DFT results

compound & case & method & remark & ΔE_B(In 1s, initial state) with respect to the pristine-film In average [eV] & ΔE_B(In 1s, initial state) with respect to the same site in the defect-free cell [eV] \\
\hline
amorphous InGaZnO_x (In/Ga/Zn molar ratio 2/1/1) & In atom (bonded to 5 O; to 6 O without the defect; 2.85 Å from the defect) at interstitial H (charge -1; as a hydroxyl; nearest metals In at 2.4 Å, Ga at 2.5 Å, In at 2.8 Å, In at 2.8 Å and In at 3.2 Å) & DFT (r2SCAN) & not checked against measurements; a learned potential made the glass; it may ionize in a larger cell; metals trap two of the electrons, and in HSE06 such forms are almost never as stable as charge +1; includes a lasting rearrangement of the glass; without the cell's charged background, about 0.2 eV higher per unit of positive charge; with the core hole its sign may differ & 0.54 & 0.32 \\
amorphous In-Ga-Zn oxide (In:Ga:Zn = 2:1:3) & In atom (bonded to 5 O; 2.76 Å from the defect) at interstitial H (charge +1; as a hydroxyl; nearest metals In at 2.7 Å, In at 2.8 Å, Zn at 2.8 Å, Zn at 2.8 Å and Ga at 3.1 Å) & DFT (r2SCAN) & not checked against measurements; a learned potential made the glass; includes a lasting rearrangement of the glass; without the cell's charged background, about 0.2 eV higher per unit of positive charge; with the core hole its sign may differ & -0.04 & 0.07 \\
amorphous InGaZnO_x (In/Ga/Zn molar ratio 3/1/1) & In atom (bonded to 5 O; 3.74 Å from the defect) at an O vacancy with one H 4.0 Å away (charge -1; as H on metal; the missing O was bonded to 2 In and 2 Zn; the metals nearest to the vacant site are Ga at 1.6 Å, In at 1.6 Å, Zn at 2.1 Å, Ga at 3.2 Å and Zn at 3.4 Å) & DFT (r2SCAN) & not checked against measurements; a learned potential made the glass; it may ionize in a larger cell; metals trap two of the electrons, and in HSE06 such forms are almost never as stable as charge +1; without the cell's charged background, about 0.2 eV higher per unit of positive charge; with the core hole its sign may differ & -0.18 & -0.02 \\
amorphous InGaZnO_x (In/Ga/Zn molar ratio 2/1/2) & In atom (with a share of the trapped electrons; neighbours O at 2.19, 2.20, 2.40 and 2.43 Å; nearest metal Zn at 2.85 Å; 1.94 Å from the defect) at an O vacancy (charge 0; the missing O was bonded to 1 In and 3 Zn; nearest metals Zn at 1.5 Å, In at 1.9 Å, Zn at 2.3 Å, Zn at 2.5 Å and Zn at 3.7 Å) & DFT (r2SCAN) & not checked against measurements; a learned potential made the glass; with the core hole its sign may differ & 0.47 & 0.00 \\
amorphous In-Ga-Zn oxide (In:Ga:Zn = 1:4:1) & In atom (neighbours O at 2.05, 2.08, 2.12, 2.19 and 2.26 Å; nearest metal Zn at 3.04 Å; 2.79 Å from the defect) at an O vacancy (charge +2; the missing O was bonded to 2 In and 1 Ga; nearest metals In at 2.3 Å, Ga at 2.7 Å, In at 2.8 Å, Ga at 3.1 Å and Ga at 3.3 Å) & DFT (r2SCAN) & not checked against measurements; a learned potential made the glass; without the cell's charged background, about 0.2 eV higher per unit of positive charge; with the core hole its sign may differ & -0.06 & 0.30 \\
amorphous In-Zn oxide (In:Zn = 5:1) & In atom (bonded to 6 O; 3.45 Å from the defect) at interstitial H (charge +1; as a hydroxyl; nearest metals In at 2.6 Å, In at 2.7 Å, In at 2.8 Å, In at 2.9 Å and In at 3.1 Å) & DFT (r2SCAN) & not checked against measurements; a learned potential made the glass; without the cell's charged background, about 0.2 eV higher per unit of positive charge; with the core hole its sign may differ & -0.33 & 0.07 \\
amorphous In-Ga oxide (In:Ga = 2:1) & In atom (bonded to 5 O; 3.22 Å from the defect) at an O vacancy (charge 0; the missing O was bonded to 3 In; nearest metals In at 1.7 Å, In at 2.0 Å, In at 2.2 Å, In at 3.2 Å and In at 3.3 Å) & DFT (r2SCAN) & not checked against measurements; a learned potential made the glass; with the core hole its sign may differ & 0.34 & 0.11 \\
a-InZnO (In:Zn = 2:1) & In atom (bonded to 5 O; to 6 O without the defect; 3.92 Å from the defect) at an O vacancy holding one H (charge +1; as H on metal; the missing O was bonded to 3 In and 1 Zn; nearest metals In at 1.9 Å, In at 2.3 Å, In at 2.3 Å, Zn at 2.7 Å and In at 3.3 Å) & DFT (r2SCAN) & not checked against measurements; a learned potential made the glass; without the cell's charged background, about 0.2 eV higher per unit of positive charge; with the core hole its sign may differ & 0.08 & 0.01 \\
amorphous InGaZnO_x (In/Ga/Zn molar ratio 3/2/1) & In atom (bonded to 6 O; 3.73 Å from the defect) at an O vacancy (charge +2; the missing O was bonded to 1 In and 2 Ga; nearest metals In at 2.2 Å, Ga at 2.4 Å, Ga at 3.2 Å, In at 3.7 Å and Ga at 3.8 Å) & DFT (r2SCAN) & not checked against measurements; a learned potential made the glass; without the cell's charged background, about 0.2 eV higher per unit of positive charge; with the core hole its sign may differ & -0.07 & 0.03 \\
amorphous InGaZnO_x (In/Ga/Zn molar ratio 4/1/1) & In atom (bonded to 5 O; 3.50 Å from the defect) at interstitial H (charge -1; as H on metal; nearest metals In at 1.9 Å, In at 2.0 Å, In at 2.7 Å, In at 2.9 Å and In at 3.5 Å) & DFT (r2SCAN) & not checked against measurements; a learned potential made the glass; usually not the lowest form at this charge; without the cell's charged background, about 0.2 eV higher per unit of positive charge; with the core hole its sign may differ & 0.04 & -0.02 \\
a-InZnO (In:Zn = 1:2) & In atom (with a share of the trapped electrons; neighbours O at 2.11, 2.21 and 2.22 Å; nearest metal Zn at 2.61 Å; 2.76 Å from the defect) at interstitial H (charge -1; as a hydroxyl; nearest metals In at 2.5 Å, In at 2.6 Å, In at 2.8 Å, In at 2.9 Å and In at 3.3 Å) & DFT (r2SCAN) & not checked against measurements; a learned potential made the glass; metals trap two of the electrons, and in HSE06 such forms are almost never as stable as charge +1; includes a lasting rearrangement of the glass; without the cell's charged background, about 0.2 eV higher per unit of positive charge; with the core hole its sign may differ & 0.47 & 0.34 \\
amorphous In-Ga oxide (In:Ga = 1:1) & In atom (bonded to 6 O; 2.34 Å from the defect) at an O vacancy (charge 0; the missing O was bonded to 1 In and 2 Ga; nearest metals Ga at 1.5 Å, Ga at 1.7 Å, In at 2.3 Å, In at 3.5 Å and In at 3.6 Å) & DFT (r2SCAN) & not checked against measurements; a learned potential made the glass; with the core hole its sign may differ & 0.01 & -0.04 \\
amorphous InGaZnO_x (In/Ga/Zn molar ratio 2/3/1) & In atom (bonded to 5 O; to 6 O without the defect; 2.80 Å from the defect) at an O vacancy with one H 3.9 Å away (charge -1; as H on metal; the missing O was bonded to 1 In, 2 Ga and 1 Zn; the metals nearest to the vacant site are Zn at 1.5 Å, Ga at 1.8 Å, Ga at 2.1 Å, Zn at 2.6 Å and In at 3.6 Å) & DFT (r2SCAN) & not checked against measurements; a learned potential made the glass; metals trap two of the electrons, and in HSE06 such forms are almost never as stable as charge +1; without the cell's charged background, about 0.2 eV higher per unit of positive charge; with the core hole its sign may differ & 0.01 & 0.05 \\
amorphous In-Ga-Zn oxide (In:Ga:Zn = 5:1:6) & In atom (bonded to 5 O and 1 H; to 5 O without the defect; 2.03 Å from the defect) at interstitial H (charge -1; as H on metal; nearest metals Zn at 1.6 Å, In at 2.0 Å, Zn at 2.4 Å, Zn at 2.6 Å and Zn at 3.2 Å) & DFT (r2SCAN) & not checked against measurements; a learned potential made the glass; usually not the lowest form at this charge; includes a lasting rearrangement of the glass; without the cell's charged background, about 0.2 eV higher per unit of positive charge; with the core hole its sign may differ & -0.04 & -0.21 \\
amorphous In-Zn oxide (In:Zn = 1:1) & In atom (bonded to 5 O; to 4 O without the defect; 3.41 Å from the defect) at an O vacancy with one H 3.4 Å away (charge -1; as H on metal; the missing O was bonded to 3 In and 1 Zn; the metals nearest to the vacant site are Zn at 1.6 Å, In at 1.9 Å, In at 1.9 Å, In at 2.8 Å and In at 3.4 Å) & DFT (r2SCAN) & not checked against measurements; a learned potential made the glass; it may ionize in a larger cell; metals trap two of the electrons, and in HSE06 such forms are almost never as stable as charge +1; without the cell's charged background, about 0.2 eV higher per unit of positive charge; with the core hole its sign may differ & -0.47 & -0.47 \\
amorphous In-Ga oxide (In:Ga = 1:2) & In atom (bonded to 6 O; 3.62 Å from the defect) at an O vacancy with one H 2.7 Å away (charge -1; as H on metal; the missing O was bonded to 1 In and 2 Ga; the metals nearest to the vacant site are Ga at 0.8 Å, In at 2.3 Å, Ga at 2.8 Å, Ga at 3.2 Å and Ga at 3.5 Å) & DFT (r2SCAN) & not checked against measurements; a learned potential made the glass; metals trap two of the electrons, and in HSE06 such forms are almost never as stable as charge +1; without the cell's charged background, about 0.2 eV higher per unit of positive charge; with the core hole its sign may differ & -0.33 & -0.30 \\
amorphous InGaZnO_x (In/Ga/Zn molar ratio 1/2/1) & In atom (bonded to 5 O; 3.59 Å from the defect) at an O vacancy (charge 0; the missing O was bonded to 2 Ga and 1 Zn; nearest metals Ga at 1.6 Å, Ga at 1.9 Å, Zn at 2.6 Å, Ga at 3.0 Å and Ga at 3.1 Å) & DFT (r2SCAN) & not checked against measurements; a learned potential made the glass; with the core hole its sign may differ & -0.38 & 0.04 \\
amorphous In2O3 & In atom (neighbours O at 2.16, 2.18, 2.19, 2.25, 2.29 and 2.46 Å; H at 2.11 Å; nearest metal In at 3.15 Å; 2.11 Å from the defect) at interstitial H (charge -1; as H on metal; nearest metals In at 2.1 Å, In at 2.2 Å, In at 2.4 Å, In at 2.5 Å and In at 3.2 Å) & DFT (r2SCAN) & not checked against measurements; a learned potential made the glass; usually not the lowest form at this charge; includes a lasting rearrangement of the glass; without the cell's charged background, about 0.2 eV higher per unit of positive charge; with the core hole its sign may differ & 0.29 & 0.24 \\
amorphous InGaZnO_x (In/Ga/Zn molar ratio 5/1/3) & In atom (with a share of the trapped electrons; neighbours O at 2.12, 2.13, 2.15 and 2.36 Å; nearest metal In at 2.90 Å; 1.72 Å from the defect) at an O vacancy holding one H (charge -1; as H on metal; the missing O was bonded to 4 In; nearest metals In at 1.7 Å, In at 1.8 Å, In at 2.2 Å, In at 2.4 Å and Zn at 3.2 Å) & DFT (r2SCAN) & not checked against measurements; a learned potential made the glass; it may ionize in a larger cell; metals trap two of the electrons, and in HSE06 such forms are almost never as stable as charge +1; without the cell's charged background, about 0.2 eV higher per unit of positive charge; with the core hole its sign may differ & 0.20 & 0.17 \\
a-InGaO (In:Ga = 3:1) & In atom (bonded to 5 O; 2.75 Å from the defect) at interstitial H (charge +1; as a hydroxyl; nearest metals Ga at 2.4 Å, In at 2.6 Å, In at 2.7 Å, In at 2.8 Å and In at 3.1 Å) & DFT (r2SCAN) & not checked against measurements; a learned potential made the glass; without the cell's charged background, about 0.2 eV higher per unit of positive charge; with the core hole its sign may differ & -0.24 & 0.15 \\
a-InZnO (In:Zn = 1:3) & In atom (bonded to 6 O; 3.38 Å from the defect) at interstitial H (charge -1; as a hydroxyl; nearest metals In at 2.4 Å, In at 2.5 Å, Zn at 2.6 Å, Zn at 2.8 Å and In at 3.0 Å) & DFT (r2SCAN) & not checked against measurements; a learned potential made the glass; it may ionize in a larger cell; metals trap two of the electrons, and in HSE06 such forms are almost never as stable as charge +1; without the cell's charged background, about 0.2 eV higher per unit of positive charge; with the core hole its sign may differ & 0.07 & 0.05 \\
a-InGaZnO₄ & In atom (with a share of the trapped electrons; neighbours O at 2.17, 2.22 and 2.23 Å; nearest metal Zn at 2.58 Å; 1.42 Å from the defect) at an O vacancy with one H 2.7 Å away (charge -1; as H on metal; the missing O was bonded to 1 In and 3 Zn; the metals nearest to the vacant site are In at 1.4 Å, Zn at 2.2 Å, Zn at 2.4 Å, Zn at 3.0 Å and In at 3.2 Å) & DFT (r2SCAN) & not checked against measurements; a learned potential made the glass; metals trap two of the electrons, and in HSE06 such forms are almost never as stable as charge +1; includes a lasting rearrangement of the glass; without the cell's charged background, about 0.2 eV higher per unit of positive charge; with the core hole its sign may differ & 0.19 & 0.20 \\
amorphous InGaZnO_x (In/Ga/Zn molar ratio 10/1/1) & In atom (bonded to 6 O; 3.41 Å from the defect) at interstitial H (charge -1; as H on metal; nearest metals Zn at 1.8 Å, In at 1.9 Å, In at 2.9 Å, In at 3.3 Å and In at 3.4 Å) & DFT (r2SCAN) & not checked against measurements; a learned potential made the glass; the structure isn't a minimum in HSE06; usually not the lowest form at this charge; without the cell's charged background, about 0.2 eV higher per unit of positive charge; with the core hole its sign may differ & 0.19 & 0.04 \\
amorphous InGaZnO_x (In/Ga/Zn molar ratio 3/1/2) & In atom (bonded to 5 O and 1 H; to 6 O without the defect; 2.00 Å from the defect) at an O vacancy with one H 4.4 Å away (charge -1; as H on metal; the missing O was bonded to 3 In; the metals nearest to the vacant site are In at 1.5 Å, In at 2.2 Å, Ga at 2.5 Å, In at 2.7 Å and In at 3.5 Å) & DFT (r2SCAN) & not checked against measurements; a learned potential made the glass; it may ionize in a larger cell; metals trap two of the electrons, and in HSE06 such forms are almost never as stable as charge +1; includes a lasting rearrangement of the glass; without the cell's charged background, about 0.2 eV higher per unit of positive charge; with the core hole its sign may differ & -0.19 & 0.47 \\